Q: What does r2SCAN+rVV10 give for the band of the antisymmetric C-H stretch of CH3 bonded to Ge (2 modes per cell) at the reacting site after the step SiH3CH3(g) → SiH3* + CH3* (at the two atoms of one dimer (bare Ge and bare Ge)) on otherwise H-passivated Si(001)-(2×1) surface (2.4 nm² cell) (remark: the product may have lower forms)?
A: The harmonic band position averaged over modes with intensities as weights is 3127 cm⁻¹, the Morse-corrected vibrational frequency is 2998 cm⁻¹ and the harmonic frequency of the deuterated isotopologue (D replacing H) is 2316 cm⁻¹.

Q: What does PBEsol at r2SCAN's lattice give for the F_{O}–As_{Si} pair in low quartz (silicon dioxide) (charge 0, C1 symmetry, local vibrational mode: the only one, mainly a stretch of Si-F, in a phonon gap) (remark: its lab check passed, but had no case like this)?
A: The ω_harm is 928 cm⁻¹.